Calculated properties

## LaYAl2O6 in No. 155, +5.4% shear strain between [1-100] and [0001]
DFT (PBE) results
⟨dNN⟩: 1.997 angstrom
shortest La–X distance (X in the first shell): 2.411 angstrom
longest La–neighbour distance in the first coordination sphere: 2.494 angstrom

## B2 AuCd, +2.4% biaxial strain in the (001) plane
DFT (PBEsol) results
calculated bandgap: 0.0 eV

## ZnV2O4 in No. 141, +1.2% uniaxial strain along [110]
DFT-LDA results
magnetic moment: 0.0 Bohr magnetons per atom

## InGa2P2Sb in Imm2
PET-OMat-S (machine-learned potential) results
atomic volume: 25 Å3/atom

## 51R-SiC in No. 160, +1.5% biaxial strain in the (0001) plane
r2SCAN meta-GGA results
calculated direct gap Eg,dir: 3.508 eV
lab value: unstrained SiC (3C, F-43m): smallest direct gap 5.8 eV (X5v-X1c critical point transition, assigned with band calculation, reflectivity)

## Zr3Si2 in No. 127
r2SCAN meta-GGA results
DOS within ~0.2 eV of EF: 0.714 states/eV per atom

## Na2AlInSi4O12 in No. 5, +2.4% biaxial strain in the (001) plane, other dimensions held
PBE0@PBE results
calculated bandgap: 6.5 eV

## Ba2ZrPbO6 in P4/mmm, -0.5% biaxial strain in the (110) plane
DFT (PBE) results
a-axis length: 6.027 angstrom
length of lattice vector c: 4.266 angstrom
ρ_calc: 7.169 g/cm3
⟨dNN⟩: 2.283 angstrom
shortest O–X distance (X in the first shell): 2.077 angstrom
longest O–neighbour distance in the first coordination sphere: 2.189 angstrom